First-principles data

| Compound | Symmetry | System | Functional | Result |
|---|---|---|---|---|
| rhombohedral Hf2Te3 | R-3 | - | LDA | density of states within about 0.4 eV of the Fermi level 0.496 states/eV per atom |
| Mn5Si3-type Si3Y5 | - | - | r2SCAN+SOC | density of states within about 0.4 eV of the Fermi level 0.562 states/eV per atom |
| triclinic Te8TiWZr2 | P-1 | - | HSE06 | density of states within about 0.4 eV of the Fermi level 0.426 states/eV per atom |
| tetragonal CuPt | I41/amd | neutral Cu monovacancy, 32 atoms per supercell | r2SCAN+D3(BJ)-ATM | density of states within about 0.4 eV of the Fermi level 0.838 states/eV per atom |
| orthorhombic Ba5In2Sn | Fmmm | substitutional Sb impurity at the Sn site, 1 out of 4 | HSE06 | density of states within about 0.4 eV of the Fermi level 0.844 states/eV per atom |
| trigonal Al3CuTi2 | P3m1 | neutral Al monovacancy (site 2 of 3), 24 atoms per supercell | r2SCAN | density of states within about 0.4 eV of the Fermi level 0.643 states/eV per atom |
| tetragonal GeLaPRu2 | I4mm | - | HSE06 | density of states within about 0.4 eV of the Fermi level 0.323 states/eV per atom |
| trigonal Mo3S6Se2Sn | P3m1 | - | HSE06 | density of states within about 0.4 eV of the Fermi level 0.032 states/eV per atom |
| rhombohedral LiO6Ti3 | R3 | neutral antisite Ti on the Li sublattice, 40 atoms per supercell | LDA | density of states within about 0.4 eV of the Fermi level 0.478 states/eV per atom; net spin moment of the cell 0.001 μB; largest spin moment on one atom 0.001 μB |
| orthorhombic Ge4Rh5Sr2 | Fmmm | neutral Rh monovacancy (site 3 of 3), 33 atoms per supercell | r2SCAN | density of states within about 0.4 eV of the Fermi level 0.384 states/eV per atom |
| orthorhombic MgSiYb | Pnma | substitutional Cd impurity at the Mg site, 1 out of 8 | optB86b-vdW | density of states within about 0.4 eV of the Fermi level 0.168 states/eV per atom |
| Pd4Cu3As | I4/mmm | - | vdW-DF3-opt1 | density of states within about 0.4 eV of the Fermi level 0.435 states/eV per atom |